Computed values

Bi<sub>2</sub>I<sub>2</sub>SSe (space group Pm), 2D sheet, 1 layer thick by r2SCAN+D3(BJ) (remark: doubtful) -> E<sub>vac</sub> − E<sub>VBM</sub> 6.3 eV
CCaFO<sub>3</sub>Rb (space group P-6m2), (11-20)-oriented surface, film 7.7 angstroms in thickness by SevenNet-0 (machine-learned potential) -> surface energy γ 0.4 J m⁻²
ErAu<sub>2</sub>In intermetallic (space group Fm-3m) by HSE06 -> electronic DOS in a window of about ±0.2 eV centered on the Fermi energy 1.900 states/eV per atom, spin polarization near the Fermi level -80.27 %, largest atomic spin magnetic moment 2.812 μ_B
Cd<sub>3</sub>PbSe<sub>2</sub>Te<sub>2</sub> (space group Amm2) by HSEsol -> calculated direct gap E<sub>g</sub>,dir 1.936 eV
L11 CuPt (space group R-3m), lithium-for-platinum substitution (Li<sub>Pt</sub>), 1 of 16 replaced by PBEsol -> electronic DOS in a window of about ±0.4 eV centered on the Fermi energy 0.515 states/eV per atom
potassium barium thallium iodide (KBa<sub>2</sub>TlI<sub>6</sub>) (space group R3), neutral barium vacancy (V<sub>Ba</sub>) (site 1 of 2), 30-atom supercell by r2SCAN -> net μ<sub>spin</sub> per cell 2 μ_B, largest atomic spin magnetic moment 0.230 μ_B
Pb2FeNbO6 (space group I4/mmm), Bi substituting for Pb, 1 in 6 by HSE06 (remark: not the ground state) -> net μ<sub>spin</sub> per cell 14 μ_B, largest atomic spin magnetic moment 4.135 μ_B
magnesium lanthanum rhodium silicide (MgLaRhSi<sub>2</sub>) (space group I-4m2), germanium-for-silicon substitution (Ge<sub>Si</sub>), 1 of 10 replaced by r2SCAN -> a-axis lattice constant 4.174 Å, lattice parameter c 10.88 Å, ⟨d<sub>NN</sub>⟩ (dopant site, 5-fold coordination) 2.604 Å, change in average atomic volume 0.516 %
magnesium cadmium mercury telluride (MgCd<sub>2</sub>HgTe<sub>4</sub>) (space group Pm), neutral magnesium interstitial (Mg<sub>i</sub>), 32-atom supercell by sX-LDA -> calculated largest energy gap near the Fermi level 0.925 eV, calculated HOMO-LUMO gap 0.925 eV
Bi<sub>2</sub>GeTe<sub>4</sub> (space group R-3m), titanium-for-bismuth substitution (Ti<sub>Bi</sub>), 1 of 8 replaced by LDA -> net μ<sub>spin</sub> per cell 1 μ_B, largest atomic spin magnetic moment 0.880 μ_B
Pd<sub>3</sub>In<sub>7</sub> intermetallic (space group Im-3m) by vdW-DF3-opt2 -> electronic DOS in a window of about ±0.4 eV centered on the Fermi energy 0.237 states/eV per atom
LaPdAs (space group Cmcm) by r2SCAN -> modulus of rigidity (Hill average) 41.79 GPa, Young's modulus (Voigt–Reuss–Hill average) 109.9 GPa, isotropic Poisson ratio (VRH) 0.315, polycrystalline longitudinal sound velocity 4.424 km/s, transverse acoustic velocity v<sub>T</sub> in polycrystalline form 2.300 km/s, Debye temperature derived from elastic moduli 271.7 K
platinum tin sulfide (PtSnS) (space group Pca2<sub>1</sub>), neutral antisite tin on the platinum sublattice (Sn<sub>Pt</sub>), 24-atom supercell, elemental reference states by r2SCAN -> energy of formation 2.7 eV
MgLaPd<sub>2</sub>Ga intermetallic (space group I-4m2), neutral antisite gallium on the lanthanum sublattice (Ga<sub>La</sub>), 25-atom supercell by r2SCAN -> average outward displacement of the defect's nearest neighbors -0.283 Å, maximum change in position of a host atom 0.489 Å
Tl5Te2Br (space group I4/mcm), neutral Br vacancy, 32-atom cell by r2SCAN -> average outward displacement of the defect's nearest neighbors -0.031 Å, maximum change in position of a host atom 0.282 Å
Mg5Zn (space group R32), Al substituting for Zn, 1 in 8 by WC (remark: doubtful: it includes the strain energy of another functional's geometry) -> energy of substitution 0.0 eV